First-principles data

## Ir(111) with a quarter monolayer of O adsorbed at fcc hollows in a (2×2) pattern, C atom (bonded to O and Co; one of 2 alike) of intact adsorbed Co(CO)3(NO), adsorbed at a surface density of 0.98 × 10¹⁴ per cm²
r2SCAN+rVV10 results
remark: partly dissociated, with a bond stretched by over 18%; at best metastable, as a reacted form is lower
internuclear distance of the carbon-oxygen bond: 1.14 angstrom
internuclear distance of the carbon-cobalt bond: 1.77 angstrom
height h above the top non-H atom of the adsorbate-free slab: 1.9 angstrom